DFT results

Task: estimate the GGA-PBEsol result for Au at the coincidence interface of Cu(111) with Ta-terminated WC-type TaN(0001) (one solute atom per 0.66 nm², matched at 4:3 surface cells, rotated by 30°, TaN strained by -0.6% and -0.6%) (remark: the same calculation in r2SCAN missed its lab check; an idealized interface, with no sites tried inside the TaN; the conductor would break within itself first).
Answer: Rice-Wang change in the work of separation per solute atom (negative if embrittling) (solute on the TaN fracture surface) -0.78 eV

Q: What does r²SCAN give for Ag on Zn's site next to Si on Zn's site in wurtzite ZnO (P63mc) (charge +2, C1 symmetry, local vibrational mode: the highest of 4, mainly a stretch of O-Si) (remark: its lab check passed, but had no case like this)?
A: The isotope shift of the harmonic wavenumber (³⁰Si in place of ²⁸Si at the defect's Si) is -12.4 cm-1 and the isotope shift of the harmonic wavenumber (¹⁸O in place of ¹⁶O at an O 1.63 Å from the defect's Si) is -25.8 cm-1.